With DFT (r2SCAN), we obtain for a Zn atom (bonded to 5 O; 3.33 Å from the defect) at an O vacancy holding one H (charge -1; as H on metal; the missing O was bonded to 1 In and 2 Zn; nearest metals Zn at 1.2 Å, In at 1.8 Å, Zn at 2.0 Å, Zn at 3.2 Å and Zn at 3.3 Å) in In-Ga-Zn oxide (amorphous, 2:1:3 metal atomic ratio) (remark: such values missed their lab check; a learned potential made the glass; it may ionize in a larger cell; metals trap two of the electrons, and in HSE06 such forms are almost never as stable as charge +1) a ⁶⁷Zn quadrupole coupling constant (C_Q) of -4.9 MHz and a quadrupolar asymmetry parameter η_Q of 0.42.